{"compound": "antimony oxysulfide", "space_group": "P-1, triclinic", "method": "r2SCAN meta-GGA", "theoretical EP at the smallest direct gap [eV]": 0.12}
{"compound": "CdGaSbTe", "space_group": "R3m, rhombohedral", "system": "gap: HSE06, wavelength: 589, thickness: 500", "method": "r2SCAN meta-GGA", "theoretical EP at the smallest direct gap [eV]": 8.42}
{"compound": "ilmenite-type zinc metagermanate", "space_group": "R-3, rhombohedral", "method": "r2SCAN meta-GGA", "theoretical EP at the smallest direct gap [eV]": 0.00}
{"compound": "copper zinc tungsten oxide (CuZnW2O8)", "space_group": "P1, triclinic", "method": "r2SCAN+U", "theoretical EP at the smallest direct gap [eV]": 0.01, "theoretical blueshift of the optical absorption onset from the electronic band gap [eV]": 0.12, "589 nm birefringence": 0.489, "index of refraction at 589 nm": 2.62}
{"compound": "lithium copper iodide (LiCu5I6)", "space_group": "C2, monoclinic", "method": "r2SCAN meta-GGA", "theoretical EP at the smallest direct gap [eV]": 4.57}
{"compound": "potassium strontium tantalum oxide (KSr2TaO5)", "space_group": "I4/mcm, tetragonal", "method": "r2SCAN meta-GGA", "theoretical EP at the smallest direct gap [eV]": 0.44}
{"compound": "rhombohedral beta-cuprous thiocyanate", "method": "r2SCAN+rVV10", "theoretical EP at the smallest direct gap [eV]": 2.53}
{"compound": "calcium zirconium borate", "space_group": "R-3, rhombohedral", "method": "r2SCAN meta-GGA", "theoretical EP at the smallest direct gap [eV]": 0.22}
{"compound": "orthorhombic magnesium silicon nitride", "method": "r2SCAN meta-GGA", "theoretical EP at the smallest direct gap [eV]": 0.00}
{"compound": "barium gallium oxide (Ba3Ga4O9)", "space_group": "P-1, triclinic", "method": "r2SCAN meta-GGA", "theoretical EP at the smallest direct gap [eV]": 0.00, "theoretical blueshift of the optical absorption onset from the electronic band gap [eV]": 0.29}
{"compound": "MgHgSe2", "space_group": "I-42d", "method": "r2SCAN meta-GGA", "theoretical EP at the smallest direct gap [eV]": 2.65}
{"compound": "1:2 ordered perovskite barium calcium niobate", "system": "gap: HSE06, wavelength: 589, thickness: 500", "method": "r2SCAN meta-GGA", "theoretical EP at the smallest direct gap [eV]": 0.00}
{"compound": "PtCrSbO6", "space_group": "P42nm", "method": "r2SCAN+U", "theoretical EP at the smallest direct gap [eV]": 0.00, "theoretical blueshift of the optical absorption onset from the electronic band gap [eV]": 0.56, "589 nm birefringence": 0.237, "index of refraction at 589 nm": 2.68}
{"compound": "InNbO4", "space_group": "P2/c", "system": "gap: HSE06, wavelength: 589, thickness: 500", "method": "r2SCAN meta-GGA", "theoretical EP at the smallest direct gap [eV]": 0.31}
{"compound": "ordered In0.75Ga0.25Sb", "space_group": "I-42m, tetragonal", "method": "r2SCAN meta-GGA", "theoretical EP at the smallest direct gap [eV]": 16.55}
{"compound": "ordered Mg0.5Zn0.5O", "space_group": "Pna21, orthorhombic", "method": "r2SCAN meta-GGA", "theoretical EP at the smallest direct gap [eV]": 5.72}